zinc-blende BN, Mg–H defect pair (Mg_B–H_i), charge -1, spin 1/2, about C3v symmetry, nucleus: N with 4 B at 1.54 to 1.61 Å, 1.83 Å from the atom with the most spin, mean of 3 alike / r2SCAN on HSE06 geometries (remark: this charge is never the stable one; in a test radical the isotropic part was over 25% off the all-electron value) / isotropic part of the nitrogen-14 hyperfine tensor: 24.9 MHz / nitrogen-14 anisotropic hyperfine parameter (A∥ − a)/2: 3.15 MHz
bare Cu(110), ordered monolayer of the phosphonic acid C4H11O3P (R-PO(OH)2 → RPO3H* + ½ H2, R = butyl), 3.72 molecules per nm², 1 per cell / optB88-vdW on rev-vdW-DF2 geometries (remark: this kind of calculation missed its lab check; such changes were mostly too negative; noisy by about 0.05 eV; a thicker slab binds a little more weakly) / WF shift vs. uncoated substrate: -0.65 eV
HfO2(-111) (monoclinic, clean surface), one impact of a neutral 25 eV C atom, incident along the normal, aimed at a point 0.1 Å from the highest Hf atom, on a line that passes 1.69 Å from O at the top and 0.10 Å from Hf 0.9 Å below the top, slab at 0 K / PBEsol molecular dynamics (remark: not checked against measurements; one trajectory, not a mean) / kinetic energy retained by the reflected carbon: 16.14 eV / ratio of outgoing to incoming kinetic energy for scattered carbon: 64.5 %
monoclinic (P21/c) ZrO2 with Mg on 6.25% of the cation sites and Ta on 12.5% of the cation sites, stress-free, one quasi-random Zr26Ta4Mg2O64 cell / HSE06 on r2SCAN+rVV10 geometries (remark: not checked against measurements) / calculated energy band gap (counting any defect levels): 5.01 eV